Computed values

2H-Si
functional: DFT (PBEsol)
Debye characteristic temperature from elastic data: 618.6 K
experimental value: Si (phase not stated): Debye temperature 625 K (100 to 300 K, calorimetric, chosen to fit specific heat at 100-300 K)

NbTi5O12 (C2/m), -1.6% equibiaxial strain in (001)
functional: DFT (PBEsol)
remark: doubtful: the average over energy may be far from the value at the Fermi level itself, and can even change the other way
electronic DOS in a window of about ±0.4 eV centered on the Fermi energy: 0.275 states/eV per atom

NbWS4 (Cm), -1.2% equibiaxial strain in (100)
functional: DFT (PBEsol)
calculated VBM–CBM gap: 0.0 eV

Co2Ni2GeSi3 (Pm), -1% biaxial strain in the (001) plane
functional: DFT (PBE)
d_max from Ge to its first coordination shell: 2.619 Å
ε⊥ (normal to the (001) plane): 0.930 %

SnGeTe2, sheet
functional: DFT (PBEsol)
lowest zone-centre optic mode frequency (negative when imaginary): 45.57 cm^-1

zinc-blende AlAs (F-43m), -3% biaxial strain in the (001) plane
functional: HSE06@PBE
calculated min. direct gap: 2.691 eV
experimental value: unstrained AlAs (cubic, F-43m): smallest direct gap 2.95 eV

Co3Ni2Si10 (C2/m), +2.4% equibiaxial strain in (001)
functional: GFN1-xTB (tight binding)
strain energy: 6.854 meV atom⁻¹
average in-plane stress (tensile positive): 3.104 GPa

orthorhombic SiS2, +0.8% equibiaxial strain in (001)
functional: HSE06@PBE
calculated min. direct gap: 4.137 eV